First-principles data

r2SCAN meta-GGA predicts that the (10-10) surface of In2GaAs2Sb [P-3m1] (10.2 Å film) (remark: doubtful) has a DOS within ~0.2 eV of E$_{F}$ of 0.272 states/eV per atom.
r2SCAN meta-GGA predicts that the (11-20) surface of Ni2AuInSb [P3m1] (8.5 Å film) has a surface formation energy of 0.99 J/m^2.